First-principles data

DFT-PBEsol predicts that barium nickel fluoride [Cmc2₁, No. 36] (+1.5% axial strain in the [100] direction) (remark: doubtful) has a mean electron effective mass of 1.66 electron masses.
DFT-PBEsol gives SnTiBa₂O₆ [P4/mmm, No. 123] (biaxially strained by +2% in the (110) plane, cell otherwise fixed) a mean electron effective mass of 0.39 electron masses.
DFT-r2SCAN predicts that HgZnCd₂Mg₂Te₆ [P1, No. 1] has a mean electron effective mass of 0.12 electron masses.
PW91 predicts that boron phosphide [F4̄3m, No. 216] (constrained to the BAs lattice) has a mean electron effective mass of 0.32 electron masses. In the lab, unstrained BP (zincblende, F-43m) shows an electron mass of 0.67 m_e (300 K).
TPSS gives ordered In₀.₆Al₀.₄Sb [C2, No. 5] (constrained to the Ga₃Al₂Sb₅ lattice) a mean electron effective mass of 0.27 electron masses.
LAK predicts that hafnium germanate [Cmmm, No. 65] (biaxial ε∥ = +2%, (001) plane) has a mean electron effective mass of 0.37 electron masses.
DFT-PBEsol gives MgPb2S2Se [Imm2] (-3% biaxial strain in the (001) plane) (remark: doubtful: the gap is so narrow that the bands may be inverted) a mean electron effective mass of 0.22 electron masses.
DFT-PBEsol predicts that ordered AlP₀.₃₇₅As₀.₆₂₅ [P2, No. 3] has a mean electron effective mass of 0.30 electron masses.
DFT (LDA) predicts that ordered Ge₀.₂₅Si₀.₇₅O₂ [C2/m, No. 12] (biaxially strained by +1.5% in the (100) plane, cell otherwise fixed) has a mean electron effective mass of 0.46 electron masses.
GLLB-SC gives GaInCdSe₄ [I4̄, No. 82] a mean electron effective mass of 0.15 electron masses.
DFT-PBEsol gives a sheet of SnO (on the lattice of PbO) a mean electron effective mass of 0.47 electron masses.
AM05 predicts that BeCd₄Te₅ [R3m, No. 160] has a mean electron effective mass of 0.09 electron masses.
DFT-r2SCAN gives Cu₂CsBr₃ [Cmcm, No. 63] (+1% uniaxial deformation along [010], cell otherwise fixed) a mean electron effective mass of 0.36 electron masses.
DFT-r2SCAN predicts that cubic barium stannate [Pm3̄m, No. 221] (+1% axial strain in the [001] direction) has a mean electron effective mass of 0.19 electron masses. Experimentally, BaSnO3 (cubic perovskite, Pm-3m) has an electron mass of 0.19 m_e (film, 1.6e+19 carriers per cm³, at or below this carrier density).
PW91 gives a sheet of GaTe a mean electron effective mass of 0.27 electron masses.
AM05 predicts that ordered Ga₀.₄Al₀.₆As [I4̄m2, No. 119] (biaxial ε∥ = +1.6%, (001) plane) has a mean electron effective mass of 0.06 electron masses.
PBEsol+U predicts that ordered Cd₂MnS₁.₅Se₁.₅ [P3m1, No. 156] has a mean electron effective mass of 0.09 electron masses.
rev-vdW-DF2 predicts that ordered W₀.₂₅Mo₀.₇₅O₃ [Pm, No. 6] ([010], [100] shear strain component = +0.75%) has a mean electron effective mass of 0.89 electron masses.
DFT-PBEsol predicts that Cd₄SrS₅ [R3̄m, No. 166] (pressurized to 6 GPa) has a mean electron effective mass of 0.26 electron masses.
DFT-r2SCAN gives indium phosphide (+0.75% axial strain in the [110] direction) a mean electron effective mass of 0.07 electron masses. Experiment gives unstrained InP (F-43m) an electron mass of 0.077 m_e (at Γ).
LAK predicts that CdCs₂SeSO₆ [R3m, No. 160] (pressurized to 1.5 GPa) has a mean electron effective mass of 0.67 electron masses.
GFN1-xTB (tight binding) predicts that AgCuCl2 [P3m1] (+1.2% biaxial strain in the (0001) plane) has a mean electron effective mass of 0.69 electron masses.
LAK gives ordered Mg₀.₂₅Zn₀.₇₅S [Pmm2, No. 25] a mean electron effective mass of 0.24 electron masses.
DFT-PBE predicts that cubic LAO [Pm3̄m, No. 221] (+3% uniaxial deformation along [110], cell otherwise fixed) has a mean electron effective mass of 0.58 electron masses.
DFT-PBEsol gives ZrAl₂BaO₆ [R32, No. 155] a mean electron effective mass of 1.45 electron masses.
PBE+D3(BJ) predicts that ordered W₀.₅Mo₀.₅SSe [P3m1, No. 156] (-2% axial strain in the [112̄0] direction) has a mean electron effective mass of 0.66 electron masses.
DFT (LDA) gives TaInCl₈ [P2, No. 3] (remark: doubtful: it relaxed to a cell whose proportions differ from the given one's by over 8%) a mean electron effective mass of 1.51 electron masses.
DFT-PBE gives Sc4InN5 [R-3m] a mean electron effective mass of 0.39 electron masses.
DFT-PBEsol predicts that ordered Ge₀.₅Si₀.₅O₂ [F4̄3m, No. 216] has a mean electron effective mass of 0.49 electron masses.
DFT-r2SCAN predicts that Sn₅PbBa₄O₁₅ [P4/mmm, No. 123] has a mean electron effective mass of 0.22 electron masses.
GLLB-SC predicts that Tl2TeCl6 [Fm-3m] (+2% uniaxial strain along [001], other dimensions held) has a mean electron effective mass of 0.52 electron masses.
DFT-r2SCAN gives Cs2LiInCl6 [R-3m] (-1.6% biaxial strain in the (0001) plane) a mean electron effective mass of 0.82 electron masses.